Crystal, Method, Remark, "Relative energy of substitutional Cu, referenced to the most stable Cu state there [eV]", "Relative energy of the substitutional Cu–vacancy pair on Al sites, referenced to the most stable Cu state there [eV]", Excess energy of interstitial or interstitialcy Cu over the most favorable Cu state there [eV]
copper diffusing along a symmetric Σ3 (112)[1-10] tilt boundary in FCC aluminum, RPBE, the same calculation in r2SCAN missed its lab check, 0.00, 0.35, 0.08